{"compound": "inverse spinel NiIn2S4", "space_group": "Imma", "method": "r2SCAN", "effective mass of holes in the b direction [mₑ]": 0.57, "effective hole mass parallel to a [mₑ]": 0.95, "c-axis hole mass mh,c [mₑ]": 15}
{"compound": "potassium gold plutonium telluride (K2Au2PuTe4)", "space_group": "C2/m", "method": "r2SCAN+rVV10", "absolute value of the spin moment μS at the Pu site (SOC included) [μB]": 4.55}
{"compound": "ZrPdZn2", "space_group": "Pmmn", "method": "r2SCAN", "stiffness coefficient c44 [GPa]": 84.3, "stiffness coefficient c55 [GPa]": 12.3, "stiffness coefficient c66 [GPa]": 59.3}
{"compound": "aluminum sulfide (AlS)", "space_group": "P6_3/mmc", "method": "r2SCAN+rVV10", "energy above the convex hull [meV per atom]": 39, "cohesive energy of the solid [eV atom⁻¹]": 4.42, "ρ_calc [g/cm³]": 2.24}